Computed values

| Crystal | Symmetry | System | Functional | Remark | Result |
|---|---|---|---|---|---|
| hafnium silicate | I41/amd | Si-H pair (Si_Hf–H_i), charge 0, spin 1/2, about C1 symmetry, nucleus: Hf with 8 O at 2.07 to 2.27 Å, 6.97 Å from the atom with the most spin | DD-PBE0 on HSE06 geometries | this charge is never the stable one | net spin on the atom (in its Voronoi cell) 0.001 electrons |
| vanadium trialuminide(100) slab | I4/mmm | D022 slab (16.8 Å, relaxed 1×1), fractured between planes spaced 1.87 Å, V/Al-terminated on both surfaces, the Al atom 1.93 Å below the outermost atomic position | DFT-r2SCAN | r2SCAN probably overstates the clean faces' magnetism | outward displacement from the bulk site 0.03 Å; lateral displacement from the bulk site 0.02 Å; Bader charge -0.01 e; shortest Al-Al distance 2.66 Å; atomic magnetic moment 0.02 μB |
| CH3O adsorbed on the Mo(110) surface precovered with 12.5 × 10^14 CO/cm² | - | cell cross-section 1.12 nm^2 | optB88-vdW//rev-vdW-DF2 | the same calculation in rev-vdW-DF2 missed its lab check on clean surfaces | formation energy (against CH4(g), H2O(g) and H2(g)) 0.24 eV; change in adsorption energy from the clean surface (positive if weaker) 0.87 eV |
| CHCHCHCHCHC* dissociation to CHCCHCHCHC* + H* at the (111) surface of platinum | - | - | rev-vdW-DF2 | not checked against measurements | reaction energy (each species adsorbed separately) -0.12 eV |
| pristine AlN (10-10) facet | - | Hf atom (in C9H24HfN3; bonded to 3 N, and to 2 N of the surface) of reacted Hf(NEtMe)4 (split into C9H24HfN3 (on Al and N) and C3H8N (on Al)), surface concentration Γ = 0.59 nm⁻² | PBEsol ΔSCF on r2SCAN+rVV10 geometries | not checked against measurements; other products may be lower; less sure for a transition metal in a compound | core-level Hf 4f7/2 binding-energy shift (relative to Hf bonded to 4 N in gaseous Hf(NEtMe)4) 1.10 eV |
| HfO2 | Pca21 | Y on Hf's site next to interstitial H, charge -1, spin 1/2, about C1 symmetry, nucleus: Hf with 7 O at 2.01 to 2.27 Å and 1 H at 2.18 Å, 2.18 Å from the atom with the most spin | DD-PBE0 on HSE06 geometries | this charge is never the stable one; the electron may be partly the host's own | net spin on the atom (in its Voronoi cell) 0.063 electrons |
| amorphous In-Ga-Zn-O (In:Ga:Zn = 10:1:1) | - | O atom (bonded to 2 In and 1 Zn; 3.60 Å from the defect) at an O vacancy holding one H (charge +1; as H on metal; the missing O was bonded to 2 In and 1 Ga; nearest metals In at 1.8 Å, In at 2.2 Å, Ga at 2.8 Å, In at 3.2 Å and In at 3.6 Å) | LAK on r2SCAN geometries | such values missed their lab check; a learned potential made the glass | quadrupole coupling C_Q of ¹⁷O 3.90 MHz |
| H-terminated Ge(110) (one H per surface Ge atom) | - | etch step (*Ge)Ge(OH)3 + H2O(g) + NH3(g) → *GeH + Ge(OH)4(g) + NH3(g) (H2O breaking the last Ge-Ge back bond, with NH3 as the proton's relay; once the site has reacted with 2 H2O), supercell cross-section 1.36 nm² | transition-state theory on HSE06-D3(BJ)//r2SCAN+rVV10 with a ωB97M-V cluster correction | r2SCAN+rVV10 missed its lab check on barriers; this method's largest rise lies between other states | log10 of the rate constant of crossing the barrier in s⁻¹ (from the adsorbed state, 25 °C) -2.8; log10 of the rate constant of crossing the barrier in s⁻¹ (from the adsorbed state, 250 °C) 3.6; log10 of the rate constant of crossing the barrier in s⁻¹ (from the adsorbed state, 600 °C) 7.1 |
| slab model of the orthorhombic Pca21 HfO2 (111) surface (free-standing, 6 cation layers) | - | polar axis c, 1 × (OH⁻ on +P face, H⁺ on −P face) per 45 Å² cell, 2 Al on Hf sites and 1 O vacancy per cell, dopants in the outermost cation plane on the positive side | LDA on r2SCAN+rVV10 geometries | not checked against measurements; includes a lasting rearrangement of the host; sensitive to the arrangement of H | change on doping in the vacuum-level step (polarization's positive face minus polarization's negative face) 0.23 eV |
| rutile TiO2 | P42/mnm | Mo on Ti's site, charge +1, spin 1/2, about Cs symmetry | r2SCAN on HSE06 geometries | its structure isn't quite that of the measured centre | net spin on all the Mo atoms 0.73 electrons; net spin on all the O atoms 0.12 electrons; net spin on all the Ti atoms 0.14 electrons |
| wurtzite gallium nitride | - | F-F pair (F_i–F_i), charge -2, Cs symmetry, local vibrational mode: the 2nd highest of 3 found about its light atoms, shared by the defect's F and F, in a phonon gap | DFT-r2SCAN | - | share of the mode's kinetic energy (on the other of the defect's two F) 0.34; share of the mode's kinetic energy (on one of the defect's two F) 0.33; share of the mode's kinetic energy (on a nearby N, the higher in share of 2 such) 0.08; share of the mode's kinetic energy (on a nearby N, the lower in share of 2 such) 0.08; share of the mode's kinetic energy (on a Ga 1.91 Å from the defect's F) 0.03; angle of the motion from the c axis (for the other of the defect's two F) 29 degrees |
| α-quartz silica | P3221 | Ge-Na pair (Ge_Si–Na_i), spin-polarized, total moment 0 μB at charge state +1 and 1 μB at charge state 0, not the lowest-energy structure but a metastable one at charge state +1 | DFT-HSE06 | one charge is never the lowest (negative U); such energies were too low in their lab check | vertical photoionization energy (electron release from charge 0) 4.97 eV; vertical emission energy if radiative (hole capture at charge 0) 2.85 eV |
| CH3CHI adsorbed on I-precovered Ir(111) with 4.8 I atoms per nm² | - | cell cross-section 1.03 nm^2 | rev-vdW-DF2 | this method missed its lab check on clean surfaces; an adsorbed state may be short-lived | formation energy (against CH4(g), HI(g) and H2(g)) 1.27 eV |
| zinc-blende Ge0.5Si0.5 | F-43m | Zr replacing Si, modeled as ordered, uncharged defect, with off-centering of the zirconium atom | PBEsol (partly with r2SCAN force constants) + T-matrix | not checked against measurements; from a small supercell, whose images affect the defect strongly; the real, disordered material conducts heat much less well | lowest resonant phonon-scattering frequency (sharp or broad, from the scattering phase shifts) 2.0 THz |
| Pb monomer on Ru(10-10) | - | - | r2SCAN+rVV10 | this method missed its lab check on barriers; the slab's magnetism may be an artefact | hopping diffusion barrier in the easiest direction 0.238 eV; hopping diffusion barrier in the second easiest direction 1.030 eV |
| theta-aluminum oxide | - | N-N pair (N_O–N_O), charge -1, spin 1/2, on the O site with 3 Al at a mean 1.79 Å and the O site with 3 Al at a mean 1.79 Å, about C2h symmetry, nucleus: O with 3 Al at 1.75 to 1.87 Å, 3.04 Å from the atom with the most spin, mean of 2 alike | PBEsol on HSE06 geometries | this charge is never the stable one | isotropic ¹⁷O hyperfine coupling a -2.62 MHz; axial ¹⁷O hyperfine coupling b (A∥ = a + 2b) -1.84 MHz; quadrupole coupling eQVzz/h of ¹⁷O 3.74 MHz; net spin on the atom (in its Voronoi cell) 0.013 electrons |